MnK₂Br₆ in P2₁/c was studied in r²SCAN+U+rVV10 shifted to the HSE06 gap, where its calculated excess of the optical onset over the energy gap equals 0.27 eV, its direct absorption onset at α = 10 μm⁻¹ equals 1.42 eV, its direct absorption coefficient at 589 nm equals 37 per μm and its photovoltaic efficiency limit of a 0.5 μm film from direct optical transitions equals 24.4 %.
USe₂Br₂ in C2/m was studied in r²SCAN+rVV10 shifted to the HSE06 gap, where its calculated excess of the optical onset over the energy gap equals 0.13 eV, its direct absorption onset at α = 10 μm⁻¹ equals 2.88 eV, its direct absorption coefficient at 589 nm equals 0.00 per μm and its photovoltaic efficiency limit of a 0.5 μm film from direct optical transitions equals 13.2 %.
HoSm₂K₃Te₆ in C2/m was studied in r²SCAN+rVV10 shifted to the HSE06 gap (remark: 4f levels left out), where its calculated excess of the optical onset over the energy gap equals 0.90 eV, its direct absorption onset at α = 10 μm⁻¹ equals 2.88 eV, its direct absorption coefficient at 589 nm equals 0.00 per μm and its photovoltaic efficiency limit of a 0.5 μm film from direct optical transitions equals 4.7 %.
AuSeO₃ in P1̄ was studied in r²SCAN+rVV10 shifted to the HSE06 gap, where its calculated excess of the optical onset over the energy gap equals 0.40 eV, its direct absorption onset at α = 10 μm⁻¹ equals 2.93 eV, its direct absorption coefficient at 589 nm equals 4.8 per μm and its photovoltaic efficiency limit of a 0.5 μm film from direct optical transitions equals 19.9 %.
Within r²SCAN+rVV10 shifted to the HSE06 gap, PbWO4I in C2/m is found to have a calculated excess of the optical onset over the energy gap of 0.21 eV, a direct absorption onset at α = 10 μm⁻¹ of 2.93 eV, a direct absorption coefficient at 589 nm of 0.00 per μm and a photovoltaic efficiency limit of a 0.5 μm film from direct optical transitions of 13.6 %.
Al₂CaBa₂Sb₄ in C2/m was studied in r²SCAN+rVV10 shifted to the HSE06 gap, where its calculated excess of the optical onset over the energy gap equals 0.22 eV, its direct absorption onset at α = 10 μm⁻¹ equals 1.66 eV, its direct absorption coefficient at 589 nm equals 19 per μm and its photovoltaic efficiency limit of a 0.5 μm film from direct optical transitions equals 5.4 %.
Within r²SCAN+rVV10 shifted to the HSE06 gap, LaCsTeBr₂ in Cmcm is found to have a calculated excess of the optical onset over the energy gap of 0.06 eV, a direct absorption onset at α = 10 μm⁻¹ of 3.50 eV, a direct absorption coefficient at 589 nm of 4.6 per μm and a photovoltaic efficiency limit of a 0.5 μm film from direct optical transitions of 24.8 %.
MnLaPoO₆ in C2/c was studied in r²SCAN+U shifted to the HSE06 gap, where its calculated excess of the optical onset over the energy gap equals 0.27 eV, its direct absorption onset at α = 10 μm⁻¹ equals 3.89 eV, its direct absorption coefficient at 589 nm equals 0.0074 per μm and its photovoltaic efficiency limit of a 0.5 μm film from direct optical transitions equals 11.0 %.
Within r²SCAN+rVV10 shifted to the HSE06 gap, ZrHTeBr in R3m is found to have a calculated excess of the optical onset over the energy gap of 0.43 eV, a direct absorption onset at α = 10 μm⁻¹ of 2.49 eV, a direct absorption coefficient at 589 nm of 0.00 per μm and a photovoltaic efficiency limit of a 0.5 μm film from direct optical transitions of 10.8 %.
Within r²SCAN shifted to the HSE06 gap, bytízite (Cu₃SbSe₃) is found to have a calculated excess of the optical onset over the energy gap of 0.47 eV, a direct absorption onset at α = 10 μm⁻¹ of 2.11 eV, a direct absorption coefficient at 589 nm of 9.8 per μm and a photovoltaic efficiency limit of a 0.5 μm film from direct optical transitions of 19.1 %.
Ba3PtSe2 in Immm was studied in r²SCAN+rVV10 shifted to the HSE06 gap, where its calculated excess of the optical onset over the energy gap equals 0.06 eV, its direct absorption onset at α = 10 μm⁻¹ equals 2.86 eV, its direct absorption coefficient at 589 nm equals 0.00 per μm and its photovoltaic efficiency limit of a 0.5 μm film from direct optical transitions equals 8.7 %.
Within r²SCAN+rVV10 shifted to the HSE06 gap, Bi3AsTe6 in R3m is found to have a calculated excess of the optical onset over the energy gap of 0.16 eV, a direct absorption onset at α = 10 μm⁻¹ of 1.21 eV, a direct absorption coefficient at 589 nm of 110 per μm and a photovoltaic efficiency limit of a 0.5 μm film from direct optical transitions of 18.9 %.